r2SCAN+D4 run on Ca₂MgO₃ (Immm, orthorhombic), at 1.5 GPa finished: static dielectric constant = 54